1. LiCrRu₂ [Fm-3m, No. 225]: WC DOS within ~0.4 eV of E_F 0.801 states/eV per atom
2. ordered Ta₀.₅Nb₀.₅Al₃ [C2/m, No. 12]: DFT (r2SCAN) DOS within ~0.4 eV of E_F 0.137 states/eV per atom
3. Ge₃C [P3m1, No. 156], neutral Ge vacancy (next to 1 C), 36-atom host supercell: DFT (LDA) DOS within ~0.4 eV of E_F 0.167 states/eV per atom
4. Ti₃WC₂ [Ima2, No. 46]: DFT-PBE DOS within ~0.4 eV of E_F 0.692 states/eV per atom
5. YGa2 [P6/mmm], Al substituting for Ga, 1 in 16: DFT-PBEsol DOS within ~0.4 eV of E_F 0.476 states/eV per atom
6. hcp gold, neutral C at an interstitial site, 36-atom host supercell: DFT-PBE (remark: doubtful) DOS within ~0.4 eV of E_F 0.276 states/eV per atom
7. Nb₂TaMoS₄Se₄, nanosheet: WC DOS within ~0.4 eV of E_F 0.580 states/eV per atom
8. MgGePb₂N₄ [I-4, No. 82], Li substituting for Ge, on 1 of 4 sublattice sites: r2SCAN+D3(BJ) DOS within ~0.4 eV of E_F 0.214 states/eV per atom
9. Hf₂MoWO₁₀ [Cm, No. 8], Zr substituting for Hf (site 2 of 2), on 1 of 4 sublattice sites: DFT-PBEsol (remark: doubtful: the average over energy may be far from the value at the Fermi level itself, and can even change the other way) DOS within ~0.4 eV of E_F 0.029 states/eV per atom
10. manganese disulfide [Fd-3m, No. 227]: DFT-PBEsol DOS within ~0.4 eV of E_F 0.395 states/eV per atom, electron spin polarization in an energy window around E_F -9.47 %, maximum spin magnetic moment on a single atom 2.626 Bohr magnetons; vs measured: MnS2 (pyrite, Pa-3): ordered moment 5 μB (for Mn)
11. TaMoS₃Se [P3m1, No. 156]: r2SCAN+SOC DOS within ~0.4 eV of E_F 0.331 states/eV per atom
12. Hf4Ta2In5 [C2/c]: DFT-PBE DOS within ~0.4 eV of E_F 0.829 states/eV per atom, Ta₆In₅–Hf₆In₅ mixing energy (P63/mmc endmembers as reference) -27.95 meV atom⁻¹
13. Cu3Au-type TaIr₃, neutral C at an interstitial site, 32-atom host supercell: revTPSS DOS within ~0.4 eV of E_F 0.392 states/eV per atom
14. ordered In₀.₂₅Ga₀.₇₅N [Pm-3m, No. 221]: DFT-PBEsol (remark: doubtful) DOS within ~0.4 eV of E_F 0.070 states/eV per atom
15. Zr₃CN₂ [I4/mmm, No. 139]: LAK DOS within ~0.4 eV of E_F 0.249 states/eV per atom
16. B2 cobalt aluminide: SCAN (remark: doubtful) DOS within ~0.4 eV of E_F 0.356 states/eV per atom